DFT results

According to ωB97M-V//r2SCAN+rVV10, the reaction [C8H17S]* + HfCp(NMe2)3 → NMe2* + [C8H17S]Hf(C5H5)(NMe2)2 (HfCp(NMe2)3 = (cyclopentadienyl)tris(dimethylamido)hafnium) at a full inhibitor layer of 1-octanethiol (bound by OctSH + OH* → C8H17S* + H2O; 4.2 per nm²), less one molecule per cell, on amorphous HfO2 with 6.7 OH per nm² (1.19 nm² cell) (remark: not checked against measurements; from a constrained structure, not a true saddle; one patch of a glass that a learned potential made) has a transition-state energy (relative to the separated reactants) of -0.02 eV and an activation barrier (from the adsorbed state) of 1.08 eV.

According to rev-vdW-DF2//r2SCAN+rVV10, the reaction RuO4 → RuO3* + O* at a full inhibitor layer of benzaldehyde (bound by benzaldehyde → benzaldehyde*; 2.2 per nm²), less one molecule per cell, on bare TiN(100) (1.78 nm² cell) (remark: not checked against measurements; from a constrained structure, not a true saddle; its electronic state is in doubt) has a transition-state energy (relative to the separated reactants) of -5.65 eV and a shift of the transition-state energy by the inhibitor (inhibited less uninhibited surface, each at its best site) of -0.04 eV.

According to rev-vdW-DF2//r2SCAN+rVV10, tetrakis(tert-butoxo)hafnium adsorbed on Ru(0001), with a quarter layer of O in hcp hollows (2×2) (1.76 nm² cell) (remark: not checked against measurements; includes a rearrangement of the surface) has a molecular adsorption energy (negative if bound) of -1.50 eV.

According to transition-state theory on rev-vdW-DF2//r2SCAN+rVV10, the reaction Hf(MeCp)2Me2 → Hf(MeCp)2Me* + Me* (Hf(MeCp)2Me2 = dimethylbis(methylcyclopentadienyl)hafnium) at a full inhibitor layer of butanethiol (bound by BuSH → C4H9S* + ½ H2; 6.1 per nm²) on clean Cu(111) surface (at a gas pressure of 10 Pa, in a 1.48 nm² simulation cell) (remark: not checked against measurements; a higher saddle may lie on the way; a surface atom is drawn up, over an unknown barrier; from a constrained structure, not a true saddle; the top may be a constrained point on the way into the layer; with estimated vibrations) has a Arrhenius activation energy of the reaction from the adsorbed state (250 °C) of 3.43 eV, a log10 of the rate constant of the reaction from the adsorbed state in s⁻¹ (250 °C) of -20.9 and a log10 of the forward rate per site in s⁻¹, ignoring the reverse reaction (250 °C) of -32.0.

At the transition-state theory on optB88-vdW//r2SCAN+rVV10 level, the reaction [C4H9S]* + SiH2I2 → I* + [C4H9S]SiH2I* at a full inhibitor layer of butanethiol (bound by BuSH → C4H9S* + ½ H2; 6.1 per nm²), less one molecule per cell, on clean W(110) surface (at a gas pressure of 10 Pa, in a 1.48 nm² simulation cell) (remark: not checked against measurements; a product has no bond to the surface, and might desorb; from a constrained structure, not a true saddle; other bonds change too; the reference layer relaxed to a lower form; the top may be a constrained point on the way into the layer; with estimated vibrations) shows a log10 of the net rate per site in s⁻¹, ignoring competing reactions (250 °C) of 1.8, a log10 of the net rate per site in s⁻¹, ignoring competing reactions (400 °C) of 1.4 and a log10 of the net rate per site in s⁻¹, ignoring competing reactions (550 °C) of 0.5.

According to ωB97M-V//r2SCAN+rVV10, the reaction O-H* + Ni(dmap)2 → O-Ni(dmap)* + Hdmap (Ni(dmap)2 = bis(1-dimethylamino-2-propoxo)nickel) at a full inhibitor layer of (dimethylamino)trimethylsilane (bound by SiMe3(NMe2) + H* → SiC3H9* + C2H7N; 0.7 per nm²) on methyl-functionalized amorphous SiO₂ (model of SiOCH) with 2.8 Si-CH₃/nm² and 1.4 OH/nm² (simulation cell cross-section 1.45 nm²) (remark: not checked against measurements; one patch of a glass that a learned potential made; the slab may have a lower form) has a reaction energy (from the separated reactants to the adsorbed products) of -0.44 eV and a reaction energy (from the separated reactants to the separated products) of 0.62 eV.

At the transition-state theory on ωB97M-V//r2SCAN+rVV10 level, the reaction Mo(PhEt)(PhEt·H)* + H2 → Mo(PhEt·H)(H2)* + PhEt (with the co-reactant's H-H bond parted) on β-Si3N4(0001) with 6.0 OH and 6.0 NH per nm², carrying the product of O-H* + Mo(PhEt)2 → O-Mo(PhEt)(PhEt·H)* (at a gas pressure of 10 Pa, in a 1.50 nm² simulation cell) (remark: not checked against measurements; a lower path may exist; from a constrained structure, not a true saddle; the adsorbed product is no minimum; the products lie above the transition state; the reference surface relaxed to a lower form; the slab has a lower form; the surface rearranged as it relaxed; with estimated vibrations) shows a log10 of the net rate per site in s⁻¹, ignoring competing reactions (150 °C) of -9.6, a log10 of the net rate per site in s⁻¹, ignoring competing reactions (250 °C) of -7.2, a log10 of the net rate per site in s⁻¹, ignoring competing reactions (350 °C) of -5.5 and a log10 of the net rate per site in s⁻¹, ignoring competing reactions (450 °C) of -4.3.

At the transition-state theory on r2SCAN+rVV10 level, bis(cyclopentadienyl)ruthenium adsorbed on Si(100)-(2×1) surface with one NH₂ and one H per dimer and all NH₂ groups aligned on one side of the row (at a gas pressure of 10 Pa, in a 1.18 nm² simulation cell) (remark: not checked against measurements) shows a log10 of the equilibrium fractional coverage by the intact molecule, ignoring reactions (250 °C) of -6.8.